(101) YGa6 surface (space group No. 125), slab thickness = 4.6 Å; DFT-PBEsol; calculated electronic band gap 0.0 eV
K2TcCl6, (111) film, thickness ≈ 11 Å; hybrid DFT (HSE06); calculated electronic band gap 0.0 eV